{"compound": "amorphous MoO3 with 4.1 OH per nm² (a model of molybdenum's native oxide)", "system": "HfCl4 adsorbed on a full inhibitor layer of butylphosphonic acid (bound by BuPO3H2 + OH* → PC4H10O3* + H2O; 3.4 per nm²), less one molecule per cell,, 1.46 nm² cell, gas at 10 Pa", "method": "transition-state theory on optB88-vdW//r²SCAN+rVV10", "remark": "not checked against measurements; one patch of a glass that a learned potential made; the reference layer relaxed to a lower form; with estimated vibrations", "log10 of the fractional coverage of physisorbed or chemisorbed intact molecules in equilibrium with the gas at 250 °C, not counting reactions": -0.6}
{"compound": "HfCp2Me2 adsorbed on Ru(0001), with a full layer of H in fcc hollows", "system": "coverage 0.99 × 10¹⁴ cm⁻², molecular state", "method": "r²SCAN+rVV10", "remark": "not checked against measurements", "adsorbate binding energy E_b (more negative = stronger binding) [eV]": -0.74}
{"compound": "reaction H2O* + O* → 2 OH* on Al-terminated γ-TiAl(110)", "method": "harmonic transition-state theory on rev-vdW-DF2", "remark": "this method missed its lab check on barriers", "log10 of the forward reaction rate per site in s⁻¹ at unit coverages and 200 °C": 11.1, "log10 of the forward reaction rate per site in s⁻¹ at unit coverages and 300 °C": 11.2, "log10 of the forward reaction rate per site in s⁻¹ at unit coverages and 400 °C": 11.4, "log10 of the reverse rate constant in s⁻¹ at 300 °C, per site at unit coverages": 13.1}
{"compound": "TiSi", "space_group": "#62", "system": "freestanding 0.54 nm (010) film, 3 monolayers", "method": "RPBE on rescaled r²SCAN geometries", "remark": "not checked against measurements", "excess energy with respect to bulk at 0 K [eV per atom]": 0.592, "excess energy per unit nominal surface area at 0 K [J/m^2]": 1.72}
{"compound": "I2 stacking fault on (0001) in a random wurtzite Ga0.25In0.75N alloy", "system": "segregation not included", "method": "PBEsol on r²SCAN geometries", "remark": "the same calculation in r2SCAN missed its lab check", "excess energy of the fault per unit area [mJ/m²]": 65.0}
{"compound": "gas-phase dissociative ionization e⁻ + HfMe(NMe2) → Hf(NMe2)⁺ + CH3 + 2 e⁻", "method": "CCSD(T)//ωB97X-D3(BJ)", "remark": "not checked against measurements; the spin-orbit correction may lower a closed shell slightly too much; spin-contaminated", "E_th (thermochemical, 0 K) [eV]": 8.98}
{"compound": "the gas-phase dissociative ionization e⁻ + C6F12O → i-C3F7⁺ + CF3CF2CO + 2 e⁻", "system": "parent molecule: perfluoro(2-methyl-3-pentanone)", "method": "PBE0-D3(BJ)//ωB97X-D3(BJ)", "E_th (thermochemical, 0 K) [eV]": 13.06}
{"compound": "Cu", "space_group": "#225", "system": "edge dislocation with Burgers vector 1/2⟨110⟩, b = 1/2⟨110⟩, line direction ⟨112⟩, slip plane (111), periodic dislocation dipole, core separation 22 Å", "method": "DFT (PBEsol)", "remark": "not checked against measurements; includes a splitting whose width the cell sets", "dislocation core energy per unit length (core radius r_c = b) [eV/Å]": 0.067}
{"compound": "gaseous Mo(iPr)Cl5⁺", "system": "doublet, rearranged, cation of: pentachloro(isopropyl)molybdenum", "method": "ωB97X-D3(BJ)", "shortest Mo–C distance [Å]": 3.734, "shortest Mo–Cl distance [Å]": 2.172}
{"compound": "SiH3SiH2SiH2(ads) on IrSi(011) (b < a < c setting) with outermost Si layer", "method": "optB88-vdW//rev-vdW-DF2", "remark": "the same calculation in rev-vdW-DF2 missed its lab check; an adsorbate has partly split; some starts fell apart, so it may be short-lived", "formation energy referenced to gas-phase SiH4 and H2 [eV]": -2.00}
{"compound": "RuO4 adsorbed on the CH3-precovered Al-terminated RuAl(100) surface (2.8 CH3/nm²)", "system": "simulation cell of 1.07 nm² in the surface plane", "method": "r²SCAN+rVV10//rev-vdW-DF2", "remark": "the same calculation in rev-vdW-DF2 missed its lab check on clean surfaces; the surface itself rearranges", "adsorption energy ΔE_ads (exothermic negative) [eV]": -8.42, "adsorption energy difference from the bare surface (positive if weaker) [eV]": -0.13}
{"compound": "B-Nb2O5", "space_group": "C2/c", "system": "interstitial Cl", "method": "r²SCAN with HSE06 band edges", "remark": "a lower state may be missing; the host's gap is unsure", "(+/-) defect level above the top of the valence band [eV]": 2.68, "(+/-) defect level below the bottom of the conduction band [eV]": 1.38}
{"compound": "amorphous InZnO_x (In/Zn = 1/2)", "system": "In atom (neighbours O at 2.13, 2.14, 2.15, 2.15, 2.27 and 2.36 Å; nearest metal Zn at 3.08 Å; 6.1 Å from the defect) at an O vacancy holding one H (charge 0; as H on metal; the missing O was bonded to 4 Zn; nearest metals Zn at 1.7 Å, Zn at 1.8 Å, Zn at 2.3 Å, Zn at 3.2 Å and Zn at 3.4 Å)", "method": "LAK on r²SCAN geometries", "remark": "a learned potential made the glass; this form is never the stable one in HSE06", "s-channel spin population in the atom's projector augmented-wave sphere [electrons]": 0.001, "p-electron spin moment of the atom within its PAW sphere [electrons]": 0.000, "local d spin magnetization in the PAW sphere [electrons]": 0.000}
{"compound": "a-InGaZnO (In:Ga:Zn = 4:2:3)", "system": "O atom (bonded to 4 In; 3.21 Å from the defect) at an O vacancy holding two H (charge +2; as one H on metal and a hydroxyl; the missing O was bonded to 3 In and 1 Zn; nearest metals In at 2.0 Å, Zn at 2.1 Å, In at 2.3 Å, In at 2.7 Å and Ga at 3.1 Å)", "method": "r2SCAN meta-GGA", "remark": "not checked against measurements; a learned potential made the glass; without the cell's charged background, about 0.2 eV higher per unit of positive charge; with the core hole its sign may differ", "initial-state O 1s core-level shift (CLS) from the mean O binding energy in the defect-free film [eV]": 0.80, "O 1s binding energy shift in the initial-state approximation, relative to the same atom without the defect [eV]": 0.45}
{"compound": "Cl on O's site in amorphous InGaZnO4 of low density (5.53 g/cm³)", "system": "at an O site originally bonded to Ga at 1.87 Å, In at 2.11 Å, In at 2.24 Å, In at 2.42 Å", "method": "HSE06 (relaxed in HSE06)", "remark": "a learned potential made the glass; not checked against measurements; one site in one model; includes a lasting rearrangement of the glass", "(+/-) defect level below the bottom of the conduction band [eV]": -0.48}
{"compound": "diamond cubic Si", "system": "nearest-neighbor Vac_Si–As_Si pair, charge 0, spin 1/2, about Cs symmetry, nucleus: As with 3 Si at 2.40 to 2.41 Å, part of the defect, 3.75 Å from the atom with the most spin", "method": "DD-PBE0 on HSE06 geometries", "C_Q(⁷⁵As) [MHz]": -85.2, "N↑ − N↓ in the atom's Voronoi cell [electrons]": 0.013}